Simulation summary

Q: What does HSE06 give for Rh2TiGe2 in I4/mmm (+1% biaxial strain in the (001) plane)?
A: The DOS near EF (about ±0.2 eV) is 0.415 states/eV per atom, the strain energy is 2.961 meV per atom and the average of the two in-plane principal stresses (tension taken as positive) is 2.679 GPa.

Q: What does optB88-vdW give for InAgTe2 in C2/m?
A: The DOS near EF (about ±0.4 eV) is 0.499 states/eV per atom.

Task: estimate the SevenNet-0 (machine-learned potential) result for In4PdNi in P4/mmm.
Answer: E_form -0.29 eV atom⁻¹

Task: estimate the BEEF-vdW result for Sn2SSe in I41/amd.
Answer: minimum optical phonon frequency ω_min at the Γ point (imaginary modes negative) -84.79 cm-1

Q: What does r2SCAN give for PbCs2BrI3 in Immm?
A: The V/N is 51.7 A^3/atom.

Q: What does TM give for Ag2MgSrSi2 in C2/m?
A: The DOS near EF (about ±0.4 eV) is 0.404 states/eV per atom.

Q: What does HSE06 give for Sr2Mg2SiGe in P4mm (-0.75% uniaxial strain along [110]) (remark: without LO-TO splitting)?
A: The highest phonon wavenumber at q = 0 (without LO–TO splitting) is 301 cm-1.

Task: estimate the PET-OMAD-S (machine-learned potential) result for MgNa2GeTe4 in I-42m.
Answer: E_form -0.58 eV atom⁻¹

Task: estimate the HSE06 result for CsVS3 in C2221.
Answer: theoretical VBM–CBM gap 0.33 eV

Task: estimate the PBEsol result for OsTaLiGe in F-43m.
Answer: minimum optical phonon frequency ω_min at the Γ point (imaginary modes negative) 174.2 cm-1, mean high-frequency relative permittivity 21.48, mean long-wavelength refractive index 4.635 and extraordinary minus ordinary refractive index 0.000

Task: estimate the r2SCAN result for InCu2LaO4 in P-3m1 (-1.5% biaxial strain in the (0001) plane) (remark: without LO-TO splitting).
Answer: highest phonon wavenumber at q = 0 (without LO–TO splitting) 711 cm-1

Task: estimate the GW (G₀W₀@PBEsol) result for SrNa2AsF in P4/mmm.
Answer: theoretical VBM–CBM gap 1.43 eV

Q: What does BEEF-vdW give for MoCu3 in P63/mmc?
A: The DOS near EF (about ±0.2 eV) is 0.854 states/eV per atom.

Task: estimate the PBEsol result for AgCu3LuMg in R3m.
Answer: DOS near EF (about ±0.2 eV) 0.506 states/eV per atom, polycrystalline shear modulus in the Voigt-Reuss-Hill approximation 48.90 GPa, Young's modulus (Voigt–Reuss–Hill average) 127.3 GPa, C11 177.0 GPa, C12 69.99 GPa and C13 72.24 GPa

Q: What does PBEsol give for MoInO4F in C2/m (-1.5% uniaxial strain along [001])?
A: The theoretical minimum vertical band gap is 3.981 eV.

Q: What does LAK give for Al2In2NSb3 in P3m1?
A: The DOS near EF (about ±0.2 eV) is 0.123 states/eV per atom.

Task: estimate the HSE06 result for PtCuMnSc in F-43m.
Answer: theoretical VBM–CBM gap 0.00 eV

Task: estimate the r2SCAN result for Ti6W3NiPd2 in Immm.
Answer: mean separation ⟨d⟩ between palladium and its 8 closest neighbors 2.716 Å

Q: What does HSE06 give for MnFe2Co3 in P4/mmm?
A: The transverse sound velocity vt of the polycrystalline aggregate is 3.816 km s⁻¹ and the Debye temperature ΘD from the average sound velocity is 547.2 K.

Task: estimate the MACE-MPA-0 (machine-learned potential) result for YZrIn in I4mm.
Answer: E_form -0.23 eV atom⁻¹

Q: What does PBEsol+DMFT give for NiCo2Nb in P4/mmm?
A: The theoretical VBM–CBM gap is 0.00 eV.

Task: estimate the HSE06 result for rutile RuO2.
Answer: DOS near EF (about ±0.2 eV) 0.193 states/eV per atom

Task: estimate the N12-SX result for Sb4Se3 in Pnma (at 2 GPa).
Answer: theoretical VBM–CBM gap 1.29 eV

Q: What does HSE06 give for CuAuRb2Te2 in C2/m?
A: The E_form is -0.76 eV atom⁻¹.

Task: estimate the HSE06 result for AgAu3 in P-6m2.
Answer: DOS near EF (about ±0.2 eV) 0.257 states/eV per atom and avg. Fermi velocity vF 13.84 10⁵ m/s

Task: estimate the HSE06 result for AlTiH6 in R-3 (remark: doubtful: a missing or small moment may come from starting with too little spin, or none).
Answer: E_form 0.09 eV atom⁻¹

Q: What does r2SCAN give for SnLiCsBr4Cl2 in C2 (-3% biaxial strain in the (001) plane) (remark: without LO-TO splitting)?
A: The highest phonon wavenumber at q = 0 (without LO–TO splitting) is 305 cm-1.

Q: What does SevenNet-0+D3(BJ) (machine-learned potential) give for TlLiRb2I4 in P2/m?
A: The polycrystalline shear modulus in the Voigt-Reuss-Hill approximation is 5.78 GPa, the Young's modulus (Voigt–Reuss–Hill average) is 14.83 GPa, the isotropic Poisson ratio (VRH) is 0.282, the longitudinal sound speed in the polycrystalline material is 2.062 km s⁻¹, the transverse sound velocity vt of the polycrystalline aggregate is 1.137 km s⁻¹ and the Debye temperature ΘD from the average sound velocity is 109.2 K.

Q: What does HISS give for chalcopyrite SnMgAs2 in I-42d?
A: The V/N is 27.3 A^3/atom.

Task: estimate the PET-OMat-S (machine-learned potential) result for In5N4As in Imm2.
Answer: V/N 18.1 A^3/atom

Q: What does PET-OMat-S (machine-learned potential) give for WPtGe in P4/nmm?
A: The C44 is 15.69 GPa, the isotropic Poisson ratio (VRH) is 0.342, the longitudinal sound speed in the polycrystalline material is 3.180 km s⁻¹, the transverse sound velocity vt of the polycrystalline aggregate is 1.560 km s⁻¹ and the Debye temperature ΘD from the average sound velocity is 202.8 K.

Q: What does B3LYP give for Pb4SrSe5 in Immm?
A: The theoretical VBM–CBM gap is 1.87 eV.